r2SCAN ΔSCF on r2SCAN+rVV10 geometries run on dimerized Si(100) (2×1) with a monolayer of Cl, one on each dimer atom, surface Si atom (bonded to 3 Si, and to O of the adsorbate; 2.0 Å below the adsorbate-free surface's top heavy atom) beside reacted MoO2Cl2 (turned into Cl3MoO2 (with Cl from the slab, on Si)), surface coverage 0.85 nm⁻² (remark: its lab check passed, but had no case like this; other products may be lower) finished: Si 2p3/2 core ionization energy (relative to the vacuum level of the surface with no adsorbate, calibrated using one experimental peak) = 105.75 eV, Si 2p3/2 BE shift from the substrate signal = 0.83 eV, initial-state term of ΔE_B(Si 2p3/2) relative to the substrate line = 0.57 eV, Si 2p3/2 XPS shift due to final-state effects, measured from the substrate's own peak = 0.26 eV
PBEsol ΔSCF on r2SCAN+rVV10 geometries run on clean NiSi(010) slab (Miller indices referred to the Pnma cell with b shortest), Si atom (bonded to 3 H and N) of intact adsorbed trisilylamine, surface coverage 0.89 nm⁻² (remark: its lab check passed, but had no case like this; the thin slab distorts; the surface is metastable, as it has a lower form; partly dissociated, with a bond stretched by over 18%; at best metastable, as a reacted form is lower) finished: E_B(Si 2p3/2) (E_F = 0, calibrated to one experimental line) = 101.25 eV, Si 2p3/2 BE shift from the substrate signal = 1.48 eV
PBEsol ΔSCF on r2SCAN+rVV10 geometries run on bare RuAl (110) substrate, Si atom (bonded to 2 H, and to 2 Ru of the surface) of intact adsorbed SiH2, surface coverage 1.00 nm⁻² (remark: its lab check passed, but had no case like this; at best metastable, as a reacted form is lower) finished: E_B(Si 2p3/2) (E_F = 0, calibrated to one experimental line) = 98.82 eV
r2SCAN ΔSCF on r2SCAN+rVV10 geometries run on OH-terminated α-cristobalite SiO2(101) bearing 4.9 single Si–OH groups per square nanometer, Si atom (in C2H7NSi; bonded to H and N, and to O of the surface) of the adsorbed product of the step O-SiH(NMe2)2* + H → O-SiH(NMe2)* + HNMe2 (earlier: SiH(NMe2)3 binds at O-H and loses NMe2 as HNMe2), surface coverage 0.61 nm⁻² (remark: its lab check passed, but had no case like this; the product may have lower forms) finished: Si 2p3/2 core ionization energy (relative to the vacuum level of the surface with no adsorbate, calibrated using one experimental peak) = 107.71 eV, Si 2p3/2 BE shift from the substrate signal = -0.94 eV, initial-state term of ΔE_B(Si 2p3/2) relative to the substrate line = -0.72 eV, Si 2p3/2 XPS shift due to final-state effects, measured from the substrate's own peak = -0.22 eV